crystal	system	functional	remark	result
amorphous gallium-zinc oxide (1:1 Ga:Zn)	O atom (bonded to 1 Ga and 2 Zn; 3.22 Å from the defect) at an O vacancy holding one H (charge -1; as H on metal; the missing O was bonded to 1 Ga and 3 Zn; nearest metals Zn at 1.7 Å, Zn at 1.9 Å, Ga at 2.2 Å, Zn at 2.6 Å and Ga at 3.2 Å)	r2SCAN	not checked against measurements; a learned potential made the glass; metals trap two of the electrons; without the cell's charged background, about 0.2 eV higher per unit of positive charge; with the core hole its sign may differ	O 1s XPS binding energy shift (initial-state approximation) referenced to the mean of all O sites in the defect-free film -0.52 eV; initial-state ΔBE(O 1s) vs. the same atom without the defect -0.12 eV
amorphous multicomponent oxide with In, Ga and Zn cations in a mole ratio of 10:1:1	O atom (bonded to 3 In; 2.02 Å from the defect) at an O vacancy (charge +2; the missing O was bonded to 2 In and 1 Zn; nearest metals In at 2.4 Å, Zn at 2.5 Å, In at 2.6 Å, In at 3.3 Å and In at 3.6 Å)	r2SCAN	not checked against measurements; a learned potential made the glass; the structure isn't a minimum in HSE06; includes a lasting rearrangement of the glass; without the cell's charged background, about 0.2 eV higher per unit of positive charge; with the core hole its sign may differ	O 1s XPS binding energy shift (initial-state approximation) referenced to the mean of all O sites in the defect-free film 0.01 eV; initial-state ΔBE(O 1s) vs. the same atom without the defect 0.47 eV
amorphous In-Ga-Zn oxide (In:Ga:Zn = 1:4:1)	O atom (bonded to 1 In and 3 Ga; 2.93 Å from the defect) at an O vacancy holding one H (charge +1; as H on metal; the missing O was bonded to 1 In and 2 Ga; nearest metals Ga at 2.1 Å, In at 2.5 Å, Ga at 2.6 Å, Ga at 3.2 Å and Ga at 3.4 Å)	r2SCAN	not checked against measurements; a learned potential made the glass; without the cell's charged background, about 0.2 eV higher per unit of positive charge; with the core hole its sign may differ	O 1s XPS binding energy shift (initial-state approximation) referenced to the mean of all O sites in the defect-free film 0.02 eV; initial-state ΔBE(O 1s) vs. the same atom without the defect 0.04 eV
amorphous indium-gallium oxide (1:5 In:Ga)	O atom (bonded to 1 In and 2 Ga; 3.60 Å from the defect) at interstitial H (charge -1; as a hydroxyl; nearest metals Ga at 2.6 Å, In at 2.7 Å, Ga at 2.8 Å, Ga at 3.1 Å and Ga at 3.2 Å)	r2SCAN	not checked against measurements; a learned potential made the glass; metals trap two of the electrons, and in HSE06 such forms are almost never as stable as charge +1; includes a lasting rearrangement of the glass; without the cell's charged background, about 0.2 eV higher per unit of positive charge; with the core hole its sign may differ	O 1s XPS binding energy shift (initial-state approximation) referenced to the mean of all O sites in the defect-free film -0.23 eV; initial-state ΔBE(O 1s) vs. the same atom without the defect 0.14 eV
amorphous indium-gallium oxide (2:1 In:Ga)	O atom (bonded to 2 In and 1 Ga; 3.49 Å from the defect) at an O vacancy (charge 0; the missing O was bonded to 4 In; nearest metals In at 1.8 Å, In at 2.1 Å, In at 2.3 Å, In at 2.7 Å and Ga at 3.7 Å)	r2SCAN	not checked against measurements; a learned potential made the glass; with the core hole its sign may differ	O 1s XPS binding energy shift (initial-state approximation) referenced to the mean of all O sites in the defect-free film 0.09 eV; initial-state ΔBE(O 1s) vs. the same atom without the defect 0.17 eV
amorphous indium-gallium oxide (1:2 In:Ga)	O atom (bonded to 3 Ga; 3.24 Å from the defect) at an O vacancy with one H 3.6 Å away (charge -1; as H on metal; the missing O was bonded to 1 In and 2 Ga; the metals nearest to the vacant site are In at 1.5 Å, Ga at 1.7 Å, In at 2.5 Å, Ga at 3.0 Å and Ga at 3.3 Å)	r2SCAN	not checked against measurements; a learned potential made the glass; metals trap two of the electrons, and in HSE06 such forms are almost never as stable as charge +1; without the cell's charged background, about 0.2 eV higher per unit of positive charge; with the core hole its sign may differ	O 1s XPS binding energy shift (initial-state approximation) referenced to the mean of all O sites in the defect-free film 0.31 eV; initial-state ΔBE(O 1s) vs. the same atom without the defect -0.45 eV
amorphous multicomponent oxide with In, Ga and Zn cations in a mole ratio of 3:1:1	O atom (bonded to 2 In and 1 Ga; 3.10 Å from the defect) at interstitial H (charge -1; as a hydroxyl; nearest metals Ga at 2.5 Å, In at 2.7 Å, Ga at 2.7 Å, In at 2.9 Å and Ga at 3.1 Å)	r2SCAN	not checked against measurements; a learned potential made the glass; it may ionize in a larger cell; metals trap two of the electrons, and in HSE06 such forms are almost never as stable as charge +1; includes a lasting rearrangement of the glass; without the cell's charged background, about 0.2 eV higher per unit of positive charge; with the core hole its sign may differ	O 1s XPS binding energy shift (initial-state approximation) referenced to the mean of all O sites in the defect-free film -0.38 eV; initial-state ΔBE(O 1s) vs. the same atom without the defect -0.20 eV
amorphous multicomponent oxide with In, Ga and Zn cations in a mole ratio of 2:1:3	O atom (bonded to 1 Ga and 3 Zn; 3.16 Å from the defect) at an O vacancy holding one H (charge +1; as H on metal; the missing O was bonded to 1 In and 2 Zn; nearest metals Zn at 1.8 Å, In at 2.0 Å, Zn at 2.6 Å, Zn at 3.4 Å and Zn at 3.4 Å)	r2SCAN	not checked against measurements; a learned potential made the glass; without the cell's charged background, about 0.2 eV higher per unit of positive charge; with the core hole its sign may differ	O 1s XPS binding energy shift (initial-state approximation) referenced to the mean of all O sites in the defect-free film 0.70 eV; initial-state ΔBE(O 1s) vs. the same atom without the defect 0.26 eV
low-density non-crystalline InGaZnO4 (mass density 5.24 g/cm³)	O atom (of a hydroxyl; neighbours Zn at 2.00 Å (which has 3 O), In at 2.14 Å (5 O); H at 0.963 Å; 0.96 Å from the defect) at interstitial H (charge -1; as a hydroxyl; nearest metals Zn at 2.6 Å, In at 2.7 Å, Ga at 3.4 Å, Ga at 3.5 Å and Zn at 3.6 Å)	r2SCAN	not checked against measurements; a learned potential made the glass; metals trap two of the electrons, and in HSE06 such forms are almost never as stable as charge +1; includes a lasting rearrangement of the glass; without the cell's charged background, about 0.2 eV higher per unit of positive charge; with the core hole its sign may differ	O 1s XPS binding energy shift (initial-state approximation) referenced to the mean of all O sites in the defect-free film 0.65 eV; initial-state ΔBE(O 1s) vs. the same atom without the defect 1.10 eV
amorphous In-Zn oxide (In:Zn = 2:1)	O atom (bonded to 3 In and 1 Zn; 3.34 Å from the defect) at interstitial H (charge -1; as a hydroxyl; nearest metals In at 2.6 Å, In at 2.8 Å, In at 2.8 Å, In at 2.8 Å and In at 3.2 Å)	r2SCAN	not checked against measurements; a learned potential made the glass; it may ionize in a larger cell; metals trap two of the electrons, and in HSE06 such forms are almost never as stable as charge +1; includes a lasting rearrangement of the glass; without the cell's charged background, about 0.2 eV higher per unit of positive charge; with the core hole its sign may differ	O 1s XPS binding energy shift (initial-state approximation) referenced to the mean of all O sites in the defect-free film 0.27 eV; initial-state ΔBE(O 1s) vs. the same atom without the defect 0.01 eV
amorphous gallium-zinc oxide (5:1 Ga:Zn)	O atom (bonded to 2 Ga; 1.32 Å from the defect) at an O vacancy with two H 2.7 and 4.2 Å away (charge +2; as one H on metal and a hydroxyl; the missing O was bonded to 3 Ga; the metals nearest to the vacant site are Ga at 2.0 Å, Ga at 2.1 Å, Ga at 2.4 Å, Ga at 2.8 Å and Ga at 3.4 Å)	r2SCAN	not checked against measurements; a learned potential made the glass; without the cell's charged background, about 0.2 eV higher per unit of positive charge; with the core hole its sign may differ	O 1s XPS binding energy shift (initial-state approximation) referenced to the mean of all O sites in the defect-free film 0.10 eV; initial-state ΔBE(O 1s) vs. the same atom without the defect 0.69 eV
amorphous multicomponent oxide with In, Ga and Zn cations in a mole ratio of 2:1:2	O vacancy holding one H (charge -1; with two electrons trapped on metals)	r2SCAN	not checked against measurements; a learned potential made the glass; without the cell's charged background, about 0.2 eV higher per unit of positive charge; with the core hole its sign may differ; most sites may ionize in a larger cell; some sites aren't minima in HSE06; some sites include a lasting rearrangement of the glass; most sites are probably less stable than at charge +1	initial-state O 1s binding energy shift (averaged over O atoms within 4 Å of the defect, relative to the same atoms in the defect-free structure, mean of 25 sites) -0.04 eV; lowest of 25 per-site averages of the initial-state O 1s XPS binding energy shift for oxygen within 4 Å of the defect, with respect to the same atoms in its absence -0.23 eV; defect-induced change in the average initial-state 1s binding energy of the same oxygen atoms within 4 Å of the defect (maximum across 25 sites) 0.18 eV